Calculated properties

transition-state theory on HSE06-D3(BJ)//r2SCAN+rVV10 run on amorphous SiO₂ film surface with an areal OH density of 4.1/nm², reaction O-H* + Ir(MeCp)(chd) → O-Ir(chd)* + MeCpH (Ir(MeCp)(chd) = (1,3-cyclohexadiene)(methylcyclopentadienyl)iridium) at a full inhibitor layer of (dimethylamino)trimethylsilane (bound by SiMe3(NMe2) + H* → SiC3H9* + C2H7N; 2.8 per nm²), A = 1.45 nm², P = 10 Pa (remark: not checked against measurements; from a constrained structure, not a true saddle; one patch of a glass that a learned potential made; the slab has a lower form; with estimated vibrations) finished: Arrhenius activation energy referenced to the adsorbed state at 250 °C = 4.14 eV, log10 of the rate constant from the adsorbed state in s⁻¹ at 250 °C = -26.3, base-10 logarithm of the reactive sticking coefficient, 250 °C = -39.1
transition-state theory on rev-vdW-DF2//r2SCAN+rVV10 run on TiN(111) with NH adsorbed at full coverage in the would-be N positions of the next layer, reaction Ru(dmbd)(CO)3 → Ru(dmbd)(CO)2* + CO (Ru(dmbd)(CO)3 = tricarbonyl(2,3-dimethylbutadiene)ruthenium), A = 0.93 nm², P = 10 Pa (remark: this method missed its lab check on sticking probabilities; the saddle may be that of another motion) finished: Arrhenius activation energy referenced to the adsorbed state at 250 °C = 1.57 eV, log10 of the rate constant from the adsorbed state in s⁻¹ at 250 °C = -0.7, base-10 logarithm of the reactive sticking coefficient, 250 °C = -14.5
transition-state theory on optB88-vdW//r2SCAN+rVV10 run on 4H-SiC(0001) surface with each outermost Si atom capped by a single H, reaction Si-H* + MoCl5 → Si-Cl* + MoHCl4, A = 0.98 nm², P = 10 Pa (remark: r2SCAN+rVV10 missed its lab check on sticking probabilities; on the hexagonally stacked one of this polytype's two terraces) finished: Arrhenius activation energy referenced to the adsorbed state at 250 °C = 1.37 eV, log10 of the rate constant from the adsorbed state in s⁻¹ at 250 °C = -1.3, log10(k_−1/s⁻¹) for the reverse step at 250 °C = -3.7, base-10 logarithm of the reactive sticking coefficient, 250 °C = -14.3
transition-state theory on rev-vdW-DF2//r2SCAN+rVV10 run on clean (0001) facet of Ru, reaction HfCl4 → HfCl4* (between the inhibitors) at a full inhibitor layer of butyltrihydroxysilane (bound by Si(nBu)(OH)3 → SiC4H11O3* + ½ H2; 5.1 per nm²), less one molecule per cell,, A = 1.57 nm², P = 10 Pa (remark: not checked against measurements; from a constrained structure, not a true saddle; the reference layer relaxed to a lower form; the top may be a constrained point on the way into the layer; with estimated vibrations) finished: Arrhenius activation energy referenced to the adsorbed state at 250 °C = 0.93 eV, log10 of the rate constant from the adsorbed state in s⁻¹ at 250 °C = 3.4, log10(k_−1/s⁻¹) for the reverse step at 250 °C = -5.9, base-10 logarithm of the reactive sticking coefficient, 250 °C = -10.8
transition-state theory on r2SCAN+rVV10 run on amorphous Al2O3 with 7.2 OH per nm², reaction C6H15OSi* + H2 → C6H16OSi + H* at a full inhibitor layer of butyl(dimethylamino)dimethylsilane (bound by SiMe2(nBu)(NMe2) + H* → SiC6H15* + C2H7N; 2.7 per nm²), 1.11 nm² cell, gas at 10 Pa (remark: this method missed its lab check on layers' densities and losses; one patch of a glass that a learned potential made; the slab has a lower form) finished: Arrhenius activation energy referenced to the adsorbed state at 250 °C = 1.86 eV, log10 of the first-order pre-exponential factor for reaction of the adsorbed species in s⁻¹ at 250 °C = 11.6, log10 of the rate constant from the adsorbed state in s⁻¹ at 250 °C = -6.3, log10(k_−1/s⁻¹) for the reverse step at 250 °C = 13.0, base-10 logarithm of the reactive sticking coefficient, 250 °C = -20.6
transition-state theory on optB88-vdW//r2SCAN+rVV10 run on hydroxylated m-HfO₂(1̄11) (2.3 terminal OH/nm², 2.3 bridging OH/nm²), reaction O-H* + Ru(EtCp)2 → O-Ru(EtCp)* + EtCpH (Ru(EtCp)2 = bis(ethylcyclopentadienyl)ruthenium), A = 1.31 nm², P = 10 Pa (remark: r2SCAN+rVV10 missed its lab check on sticking probabilities) finished: Arrhenius activation energy referenced to the adsorbed state at 250 °C = 1.76 eV, log10 of the rate constant from the adsorbed state in s⁻¹ at 250 °C = -4.3, log10(k_−1/s⁻¹) for the reverse step at 250 °C = 8.3, base-10 logarithm of the reactive sticking coefficient, 250 °C = -13.1
transition-state theory on r2SCAN+rVV10 run on disordered RuO₂ on Ru(0001) with an OH density of 3.8 nm⁻² (ruthenium native-oxide model), reaction O-H* + Ru(EtCp)2 → O-Ru(EtCp)* + EtCpH (Ru(EtCp)2 = bis(ethylcyclopentadienyl)ruthenium) at a full inhibitor layer of acetylacetone (enol) (bound by Hacac + OH* → C5H7O2* + H2O; 2.5 per nm²), A = 1.57 nm², P = 10 Pa (remark: not checked against measurements; one patch of a glass that a learned potential made; with estimated vibrations) finished: Arrhenius activation energy referenced to the adsorbed state at 250 °C = 3.64 eV, log10 of the first-order pre-exponential factor for reaction of the adsorbed species in s⁻¹ at 250 °C = 12.6, log10 of the rate constant from the adsorbed state in s⁻¹ at 250 °C = -22.4, log10(k_−1/s⁻¹) for the reverse step at 250 °C = 8.1, base-10 logarithm of the reactive sticking coefficient, 250 °C = -28.6
transition-state theory on ωB97M-V//r2SCAN+rVV10 run on Ge(100)-(2×1), with one H on each dimer atom, reaction Ge-H* + B2H6 → Ge-B2H5* + H2, 1.28 nm² cell, gas at 10 Pa (remark: r2SCAN+rVV10 missed its lab check on sticking probabilities; a higher saddle may lie on the way; other bonds change too; the saddle may be that of another motion) finished: Arrhenius activation energy referenced to the adsorbed state at 250 °C = 1.44 eV, log10 of the rate constant from the adsorbed state in s⁻¹ at 250 °C = -2.2, log10(k_−1/s⁻¹) for the reverse step at 250 °C = -2.8, base-10 logarithm of the reactive sticking coefficient, 250 °C = -15.0
transition-state theory on rev-vdW-DF2//r2SCAN+rVV10 run on hydroxylated monoclinic ZrO2(-111), with 4.5 bridging OH per nm², carrying the product of O-H* + Ru(EtCp)(dmpd) → O-Ru(EtCp)* + Hdmpd, reaction Ru(EtCp)* + H2 → RuH(EtCp)* + H* (with that H on an atom that held the fragment), A = 1.33 nm², P = 10 Pa (remark: not checked against measurements; a barrierless path may exist; includes a rearrangement of the surface; the adsorbed and transition states count from slightly different forms of the surface; the reference surface relaxed to a lower form; the surface rearranged as it relaxed; with estimated vibrations) finished: Arrhenius activation energy referenced to the adsorbed state at 250 °C = 0.31 eV, log10 of the rate constant from the adsorbed state in s⁻¹ at 250 °C = 9.0, base-10 logarithm of the per-site forward rate in s⁻¹ at 250 °C, assuming no reverse reaction = -1.0
transition-state theory on optB88-vdW//r2SCAN+rVV10 run on clean (110) facet of W, reaction MoCl5 → MoCl4* + Cl* at a full inhibitor layer of CF3C2H4SH (bound by CF3C2H4SH → C3H4SF3* + ½ H2; 6.1 per nm²), A = 1.48 nm², P = 10 Pa (remark: not checked against measurements; an inhibitor lifts off the surface, over an unknown barrier; from a constrained structure, not a true saddle; includes a rearrangement of the surface; the inhibitors move aside, over an unknown barrier; the top may be a constrained point on the way into the layer; with estimated vibrations) finished: Arrhenius activation energy referenced to the adsorbed state at 400 °C = 3.79 eV, log10 of the rate constant from the adsorbed state in s⁻¹ at 400 °C = -16.6, base-10 logarithm of the reactive sticking coefficient, 400 °C = -31.1
transition-state theory on r2SCAN+rVV10 run on Cu(100) with a c(2×2) Cl overlayer at half-monolayer coverage in fourfold hollows, reaction MoO2Cl2 → MoO2Cl2 (which only trades Cl with the surface, and is left with no bond to it), A = 1.01 nm², P = 10 Pa (remark: this method missed its lab check on sticking probabilities; a higher saddle may lie on the way; the saddle may be that of another motion) finished: Arrhenius activation energy referenced to the adsorbed state at 250 °C = 0.62 eV, log10 of the first-order pre-exponential factor for reaction of the adsorbed species in s⁻¹ at 250 °C = 11.5, log10 of the rate constant from the adsorbed state in s⁻¹ at 250 °C = 5.6, base-10 logarithm of the per-site forward rate in s⁻¹ at 250 °C, assuming no reverse reaction = -3.5
transition-state theory on HSE06-D3(BJ)//r2SCAN+rVV10 run on amorphous WO3 with 4.1 OH per nm² (a model of tungsten's native oxide), carrying the product of O-H* + Ru(acac)2(CO)2 → O-Ru(acac)(CO)2* + Hacac, reaction Ru(acac)(CO)2* + H2 → RuH(CO)2* + Hacac, A = 1.46 nm², P = 10 Pa (remark: not checked against measurements; a lower path may exist; one patch of a glass that a learned potential made; the precursor's own reaction is doubtful) finished: Arrhenius activation energy referenced to the adsorbed state at 250 °C = 1.35 eV, log10 of the rate constant from the adsorbed state in s⁻¹ at 250 °C = -2.3, log10(k_−1/s⁻¹) for the reverse step at 250 °C = 0.6, base-10 logarithm of the reactive sticking coefficient, 250 °C = -14.8
transition-state theory on optB88-vdW//r2SCAN+rVV10 run on a-MoO₃ surface (4.1 OH nm⁻²) representing the native oxide of molybdenum, reaction [C4H9O3P]H* + MoCl5 → [C4H9O3P]MoCl4* + HCl at a full inhibitor layer of butylphosphonic acid (bound by BuPO3H2 + OH* → PC4H10O3* + H2O; 3.4 per nm²), A = 1.46 nm², P = 10 Pa (remark: not checked against measurements; from a constrained structure, not a true saddle; one patch of a glass that a learned potential made; the products lie above the transition state; with estimated vibrations) finished: Arrhenius activation energy referenced to the adsorbed state at 400 °C = 0.70 eV, log10 of the rate constant from the adsorbed state in s⁻¹ at 400 °C = 7.9, base-10 logarithm of the reactive sticking coefficient, 400 °C = -2.7
transition-state theory on HSE06-D3(BJ)//r2SCAN+rVV10 run on OH-terminated hexagonal La₂O₃(0001) at a coverage of 10.0 OH nm⁻², reaction Ru(tmm)(CO)3 → RuC7H6O3* (in which the surface's O-H bond parts; Ru(tmm)(CO)3 = tricarbonyl(trimethylenemethane)ruthenium) at a full inhibitor layer of butanethiol (bound by BuSH + OH* → C4H9S* + H2O; 5.8 per nm²), A = 1.20 nm², P = 10 Pa (remark: not checked against measurements; from a constrained structure, not a true saddle; the slab has a lower form; the surface has many forms, and lower ones may exist; with estimated vibrations) finished: Arrhenius activation energy referenced to the adsorbed state at 250 °C = 5.67 eV, log10 of the rate constant from the adsorbed state in s⁻¹ at 250 °C = -42.3, base-10 logarithm of the reactive sticking coefficient, 250 °C = -57.8
transition-state theory on r2SCAN+rVV10 run on clean (001) surface of C54-type TiSi₂, reaction Hf(MeCp)2Me(OMe) → C14H19HfO* + H* (by C-H scission; Hf(MeCp)2Me(OMe) = methoxo(methyl)bis(methylcyclopentadienyl)hafnium), A = 1.57 nm², P = 10 Pa (remark: this method missed its lab check on sticking probabilities; a lower, reacted state exists; the saddle may be that of another motion; the slab has a lower form; with estimated vibrations) finished: Arrhenius activation energy referenced to the adsorbed state at 250 °C = 0.20 eV, log10 of the first-order pre-exponential factor for reaction of the adsorbed species in s⁻¹ at 250 °C = 12.6, log10 of the rate constant from the adsorbed state in s⁻¹ at 250 °C = 10.6, log10(k_−1/s⁻¹) for the reverse step at 250 °C = 6.5, base-10 logarithm of the reactive sticking coefficient, 250 °C = 0.0